crystal & system & functional & remark & net s spin on the atom (in its PAW sphere) [electrons] & net p spin on the atom (in its PAW sphere) [electrons] & net d spin on the atom (in its PAW sphere) [electrons] \\
\hline
amorphous InGaZnO4 with a low mass density of 5.24 g cm⁻³ & In atom (neighbours O at 2.10, 2.12, 2.14, 2.20 and 2.23 Å; nearest metal Zn at 3.01 Å; 3.61 Å from the defect) at an O vacancy holding one H (charge 0; as H on metal; the missing O was bonded to 1 In, 1 Ga and 1 Zn; nearest metals Ga at 1.7 Å, Zn at 1.9 Å, Zn at 2.9 Å, In at 3.1 Å and In at 3.6 Å) & HSE06 on r2SCAN geometries & a learned potential made the glass; it may ionize in a larger cell & 0.007 & 0.001 & 0.000 \\